{"compound": "PtNiGeSi", "space_group": "Pmn21", "system": "(100) surface, 3.5 Å film", "method": "DFT (PBEsol)", "WF [eV]": 4.86}